Q: What does r²SCAN give for Ga3Au2Ag2 (C2/m)?
A: The G-modulus is 20.9 GPa, the elastic modulus is 57.8 GPa, the Poisson ratio (ν) is 0.39, the mass density is 10.6 g/cm^3, the modulus of hydrostatic compression is 77.9 GPa and the universal anisotropy index A^U is 1.7.

Task: estimate the HSE result for RaMn(PO4)2 (C2/m).
Answer: size of the largest magnetic moment inside any manganese atomic sphere 2.57 μ_B

Task: estimate the r2SCAN+rVV10 result for La3Sb3N (C2/m).
Answer: maximum ρλ over the transport axes 210 ×10⁻¹⁶ Ω m²

Q: What does r²SCAN give for CuAuBe4 (F-43m)?
A: The Re ε_r at 633 nm wavelength is -1.1 and the imaginary part of the dielectric constant at a wavelength of 633 nm is 15.